Computed values

compound; system; theory; remark; Si 2p3/2 BE (vs. E_vac of the adsorbate-free surface, one-point calibration to experiment) [eV]; ΔEB(Si 2p3/2) relative to the substrate line [eV]; initial-state part of BE(Si 2p3/2) − BE(substrate Si 2p3/2) [eV]; Si 2p3/2 core-level shift from the substrate line (final-state part only) [eV]
pristine (10-10) facet of β-phase Si3N4; "surface Si atom (bonded to 3 N, and to P of the adsorbate; 0.2 Å above the adsorbate-free surface's top heavy atom) beside intact adsorbed PH3, areal coverage of 0.76 per square nanometer"; r2SCAN ΔSCF on r2SCAN+rVV10 geometries; its lab check passed, but had no case like this; 108.05; 0.66; 0.63; 0.03